DFT results

crystal & space group & functional & remark & formation energy [eV per atom] \\
\hline
ZrMoSn2S8 & C2/m & DFT (PBEsol) & - & -0.70 \\
AgBSe$_2$ & C2/c & DFT (r2SCAN) & - & -0.10 \\
SSe$_4$TeZn$_6$ & C2/m & DFT (PBEsol) & - & -0.37 \\
ordered Sr$_{0.5}$Ca$_{0.5}$NiAl$_3$ & Amm2 & DFT (LDA) & doubtful: it includes the strain energy of another functional's geometry & -0.38 \\
La12CoAuIn4 & P-62m & r2SCAN+rVV10 & - & -0.41 \\
AlCo$_8$ & I4/mmm & PET-OMat-S (machine-learned potential) & - & -0.09 \\
Nb$_3$S$_8$V & P-6m2 & HSE06+D3(BJ) & - & -1.24 \\
Al$_2$GeIn$_2$MgSe$_8$ & Cm & DFT (r2SCAN) & - & -0.77 \\
Ir$_2$PdPt & P4/mmm & rVV10 & - & 0.15 \\
Ni$_8$W & I4/mmm & DFT (LDA) & doubtful: it includes the strain energy of another functional's geometry & -0.09 \\
BeP$_4$Si$_2$Zn & Aem2 & vdW-DF3-opt1 & doubtful: it includes the strain energy of another functional's geometry & -0.32 \\
ordered TiP$_{0.25}$Sb$_{0.625}$As$_{0.125}$ & Fmm2 & mBEEF & doubtful: it includes the strain energy of another functional's geometry & -0.67 \\